Computed values

At the r²SCAN level, ordered Hf1.5Zr0.5Co2Zn (space group C2, no. 5) shows a mean Hf–neighbor distance (15 nearest neighbors) of 2.967 angstrom and a mean Zr–neighbor distance (15 nearest neighbors) of 2.971 angstrom. According to MACE-MPA-0 (machine-learned potential), Sn2Rh3CoSc2 (space group Fmmm, no. 69) has a volume per atom of 16 Å³/atom. According to r²SCAN, Si substituting for Sb (8-fold site) in CaZn2Sb2 (space group Amm2) (1 in 12) has an a-axis lattice constant of 4.299 angstrom, a b-axis length of 4.249 angstrom, a cell length c of 13.91 angstrom, an avg. dopant–NN distance (8 neighbors) of 2.841 angstrom and a relative change in mean atomic volume of -1.774 %. According to r²SCAN, a neutral N vacancy (site 4 of 4) in NbBa2N3 (space group C2/c, no. 15) (24-atom simulation cell, with respect to the elemental phases) has an energy of formation of 3.7 eV. At the MACE-MPA-0+D3(BJ) (machine-learned potential) level, Al incorporated on the Ga sublattice in orthorhombic gallium(III) selenide (space group Imm2, no. 44) (1 in every 18 substituted) shows a ΔE_sub of -0.6 eV. At the r²SCAN level, a (10-10) slab of InPd3Hf2 (space group P-3m1, no. 164) (film thickness 4.0 Å) shows an average nearest-neighbor distance of 2.661 angstrom, a height difference between the highest and lowest nuclei in the film of 2.781 angstrom and a shortest interatomic distance of 2.512 angstrom. At the r²SCAN level, a sheet of HfTa2Se6 (space group C2/m) (1 layer) (remark: doubtful: it includes the strain energy of another functional's geometry) shows a formation energy of -1.1 eV atom⁻¹. At the r²SCAN level, the (110) surface of NaPbIrH6 (space group F-43m) (7.8 Å film) shows an ionization energy of 4.9 eV. According to r2SCAN+SOC, the (101) surface of Hf2PdH2 (space group I4/mmm) (12.2 Å film) (remark: doubtful: it includes the strain energy of another functional's geometry) has a surface energy of 2.0 J m-2. According to MACE-MPA-0 (machine-learned potential), a neutral Y self-interstitial in Cu6YO8Cl (space group Fm-3m, no. 225) (32-atom simulation cell, with respect to the elemental phases) has an energy of formation of -5.1 eV. According to r²SCAN, InAu3Cu5 (space group Imm2, no. 44) has a ρ of 12.89 g/cm^3, an average nearest-neighbor distance of 2.631 angstrom, an a-axis lattice constant of 3.687 angstrom, a b-axis length of 8.519 angstrom, a cell length c of 8.397 angstrom and a mean Cu–neighbor distance (12 nearest neighbors) of 2.734 angstrom. According to GGA-PBEsol, Zn3Cu2Au3 (space group P-62m, no. 189) has a formation energy of -0.1 eV atom⁻¹. At the r²SCAN level, a neutral Yb vacancy in Bi2YbO4Cl (space group P4/mmm, no. 123) (cell size N_atoms = 32) shows a density of states N(E) averaged over approximately E_F ± 0.4 eV of 0.607 states/eV per atom. According to GGA-PBEsol, a neutral Al vacancy (next to 8 Al, 3 Ti and 1 W) in Al9WNbTi (space group Cm, no. 8) (36-atom simulation cell, with respect to the elemental phases) has an energy of formation of 2.2 eV. According to GGA-PBEsol, the (001) surface of TaTi2O6 (space group P42/mnm) (8.9 Å film) has an ionization energy of 3.7 eV. According to vdW-DF2, a neutral Zn-on-La antisite in Zn4AgLa2Ge3 (space group P-4m2, no. 115) (30-atom simulation cell, with respect to the elemental phases) (remark: doubtful: it includes the strain energy of another functional's geometry) has an energy of formation of 2.5 eV. According to MEAM (force field), a (11-20) slab of Co3Fe3Mn (space group R3m, no. 160) (film thickness 6.1 Å) has a surface energy of 2.1 J m-2. At the WC level, a (1 0 0) slab of Cd6S5Te (space group C2, no. 5) (film thickness 18.9 Å) shows a conduction band minimum below the vacuum level of 4.4 eV. At the HSE12 level, a slab cut parallel to the (0001) plane of CuPt2 (ca. 13 Å thick, outermost platinum exchanged for nickel) (remark: doubtful) shows a density of states N(E) averaged over approximately E_F ± 0.2 eV of 0.305 states/eV per atom. At the LDA level, a neutral S vacancy in ordered Ga0.5Al0.5Se0.5S0.5 (space group P-3m1, no. 164) (32-atom simulation cell, with respect to the elemental phases) (remark: doubtful: the cell, or its vacuum, may be too small for this result) shows an energy of formation of 3.0 eV. According to PET-MAD-S 1.6 (machine-learned potential), ordered Rb0.5Li0.5HBr2 (space group I222, no. 23) has a formation energy of -1.2 eV atom⁻¹. At the HSE12 level, neutral H at an interstitial site in V2BaF6 (space group P-31m, no. 162) (cell size N_atoms = 27) (remark: not the ground state) shows a theoretical maximum gap around the Fermi energy of 2.882 eV, a theoretical occupied-unoccupied gap of 0.457 eV, a M_tot per cell of 17 μ_B and a largest on-site spin moment of 2.424 μ_B. At the TM level, a neutral Au vacancy (12-fold site) in Ga2AgAu7Sb2 (space group I4/mmm, no. 139) (24-atom simulation cell, with respect to the elemental phases) (remark: doubtful: it includes the strain energy of another functional's geometry) shows an energy of formation of 1.1 eV. According to TASK, RbCuC2 (space group P4/mmm) has a theoretical energy gap of 2.7 eV.